First-principles data

1. cubic boron arsenide (space group F$\bar{4}$3m, No. 216), antimony replacing arsenic, neutral, defect concentration 1 × 10²⁰ cm⁻³: r²SCAN + T-matrix and Boltzmann transport (remark: this method missed its lab check) lattice thermal conductivity at 200 K 296 W/(m K), lattice thermal conductivity at 400 K 188 W/(m K), lattice thermal conductivity at 600 K 144 W/(m K)
2. aqueous conversion of [Al(C2HO4)(H2O)4]²⁺ (octahedral, singlet, ligand bound by 2 carboxyl O, protonated at carboxyl O) to [Al(C2HO4)(H2O)5]²⁺ (octahedral, singlet, ligand bound by 1 carboxyl O, protonated at carboxyl O), balanced by liquid water; ligand, in any protonation state: oxalate: r²SCAN-D4/SMD//B3LYP-D4 with no outer waters (remark: not checked against measurements) standard Gibbs energy change at 25 °C -5.3 kJ/mol
3. gallium phosphide, hydrogen interstitial defect, charge 0, spin 1/2, about C3v symmetry, nucleus: Ga with 4 P at 2.37 to 2.63 Å, with the most spin: r²SCAN on HSE06 geometries (remark: this charge is never the stable one; the isotropic part lacks core polarization; in a test radical the isotropic part was over 25% off the all-electron value) isotropic ⁶⁹Ga hyperfine coupling a 1342 MHz, axial ⁶⁹Ga hyperfine coupling b (A∥ = a + 2b) 65.4 MHz
4. a-InGaZnO$_4$ (low density, 5.53 g/cc), Ga atom (bonded to 4 O; 3.89 Å from the defect) at an O vacancy (charge +2; the missing O was bonded to 2 In and 1 Zn; nearest metals In at 2.2 Å, In at 2.4 Å, Zn at 2.6 Å, Zn at 3.7 Å and Zn at 3.7 Å): LAK on r²SCAN geometries (remark: such values missed their lab check; a learned potential made the glass) quadrupole coupling C_Q of ⁷¹Ga 26.5 MHz